First-principles data

crystal; symmetry; method; result
Fe2CoRuP2; Pmc2_1, orthorhombic; r²SCAN; "Fe 3d contribution to N(E_F) in states per eV per Fe atom 0.78; Co 3d contribution to N(E_F) in states per eV per Co atom 0.55; Ru 4d contribution to N(E_F) in states per eV per Ru atom 0.77; P 3p contribution to N(E_F) in states per eV per P atom 0.089"
CsNaPuCl6; P-31c; r2SCAN+rVV10; "elastic constant C11 19.4 GPa; elastic constant C12 12.3 GPa; elastic constant C13 9.9 GPa; elastic constant C33 11.5 GPa; elastic constant C44 7.1 GPa; elastic constant C15 3.6 GPa"
BaCaCuF7; P2_1/c, monoclinic; r²SCAN; "Ba 5p PDOS per atom integrated over occupied states 5.9; VBM-referenced center of mass of the occupied Ba 5p partial DOS -8.59 eV; Cu 3d PDOS per atom integrated over occupied states 8.7; VBM-referenced center of mass of the occupied Cu 3d partial DOS -3.25 eV; F 2p PDOS per atom integrated over occupied states 5.7; VBM-referenced center of mass of the occupied F 2p partial DOS -1.78 eV"
Cu5IrCl12; C2/m, monoclinic; r2SCAN+U+rVV10; average volume per atom 21 Å3/atom